Computed values

r²SCAN run on amorphous multicomponent oxide with In, Ga and Zn cations in a mole ratio of 5:1:6, O atom (bonded to 3 In; to 3 In and 1 Zn without the defect; 2.25 Å from the defect) at an O vacancy (charge +2; the missing O was bonded to 4 In; nearest metals In at 1.7 Å, In at 2.1 Å, In at 2.3 Å, In at 2.5 Å and Zn at 3.2 Å) (remark: such values missed their lab check; a learned potential made the glass; includes a lasting rearrangement of the glass) finished: ¹⁷O NMR quadrupolar coupling parameter C_Q = 4.61 MHz, η_Q = 0.59
r²SCAN run on Hf0.5Zr0.5O2 + 3.12 at.% Mg (cation basis), orthorhombic Pbca, antipolar, with 1.56% of O sites empty to balance the dopant charge, lattice-matched to the polar phase's (111) plane under -2% biaxial strain, own minimum-energy orientation, cation disorder from a single Zr16Hf15MgO63 SQS (remark: not checked against measurements) finished: relative energy with respect to the ferroelectric Pca2_1 film = -16.8 meV per formula unit
PBEsol on HSE06 geometries run on β-gallium(III) oxide, point defect N_O, charge +2, spin 1/2, on the O site with 3 Ga at a mean 1.91 Å, about C1 symmetry, nucleus: Ga with 3 O at 1.81 to 1.84 Å and 1 N at 1.95 Å, 1.95 Å from the atom with the most spin (remark: the isotropic part lacks core polarization) finished: A_iso(⁶⁹Ga) = -75.3 MHz, Ga-69 dipolar hyperfine constant A_dip (A∥ = A_iso + 2A_dip) = 3.26 MHz
PBEsol ΔSCF on HSE06 geometries run on amorphous SiO2 on amorphous InGaZnO4, O atom (bonded to 1 H at 0.99 Å and 2 In at 2.03 to 2.08 Å; bonded to the added H; 1.2 Å into the amorphous InGaZnO4 from the interface) at an O vacancy with added H (charge +3; 1.8 Å into the amorphous InGaZnO4 from the interface) in a stack (remark: atoms' shifts narrowly missed their lab check; one small model of the interface; includes a wider rearrangement of the stack; atoms move off their sites; the passivant doesn't stay bonded at the defect; a final state kept from drawing electrons into an empty level) finished: O 1s CLS vs. mean BE inside defect-free a-InGaZnO4 = 2.48 eV, O 1s initial-state shift with respect to the average binding energy in the interior of the amorphous InGaZnO4 without the defect = 1.75 eV, total minus initial-state O 1s BE shift, both measured from the mean line inside the amorphous InGaZnO4 with the defect absent = 0.73 eV
LC-ωPBE-D3(BJ)/SMD//B3LYP-D4 with no outer waters and a literature proton hydration energy run on the aqueous equilibrium HCl ⇌ Cl⁻ + H⁺ (remark: the same calculation in ωB97M-V/SMD missed its lab check; the method's mean absolute error on like measurements is 3.8 log units) finished: dissociation constant (pKa, 25 °C) = 1.5
HSE06 on r2SCAN geometries run on amorphous InGaZnO4 quenched at 270 K/ps, Zn atom (neighbours O at 1.87, 1.87, 2.07 and 2.08 Å; H at 1.85 Å; nearest metal Zn at 2.81 Å; 1.85 Å from the defect) at interstitial H (charge 0; as H on metal; nearest metals Zn at 1.7 Å, Zn at 1.9 Å, In at 2.7 Å, Ga at 2.9 Å and Ga at 3.1 Å) (remark: a learned potential made the glass; the structure isn't a minimum in HSE06; the isotropic part lacks core polarization; this form is never the stable one in HSE06) finished: zinc-67 isotropic hyperfine constant = -61.2 MHz, ⁶⁷Zn HFC tensor principal value of least magnitude = -46.2 MHz, zinc-67 principal hyperfine parameter A of intermediate magnitude = -57.5 MHz, largest-magnitude principal value of the ⁶⁷Zn hyperfine tensor = -79.9 MHz
PBE0-D3(BJ)//ωB97X-D3(BJ) run on electron-impact dissociative attachment of ScH3 gas forming ScH2 and H⁻ (remark: not checked against measurements) finished: E_th (thermochemical, 0 K) = 2.26 eV
ωB97M-V//ωB97X-D3(BJ) run on gaseous ReO2(OH), name: hydroxodioxorhenium finished: Re 5d weight in the excess-electron MO of the relaxed anion = 71 %, O 2p weight in the excess-electron MO of the relaxed anion = 20 %, r.m.s. radius of the attached electron's orbital in the geometry-optimised anion = 1.4 angstrom